Computed values

monoclinic Cu2MgSiSSe3 (Cm) by LDA => formation energy from the elements -0.60 eV per atom
trigonal Au3Ca2 (P-3m1) by PET-MAD-S 1.6 (machine-learned potential) => formation energy from the elements -0.64 eV per atom
rhombohedral PtCo3GeSi3 (R3) by r2SCAN+rVV10 => formation energy from the elements -0.32 eV per atom
monoclinic GaScInB2N5 (Cm) by RPA@r2SCAN => formation energy from the elements -0.57 eV per atom
orthorhombic TiTa5N6 (Imm2) by r2SCAN => formation energy from the elements -1.42 eV per atom
Lu6AlGaN2 (Fm-3m) by HSE06 => formation energy from the elements -1.02 eV per atom
monoclinic Bi2Ba2S5 (C2/m) by PBEsol => formation energy from the elements -1.16 eV per atom
Cd3HgSe4 (R3m) by LDA => formation energy from the elements -0.45 eV per atom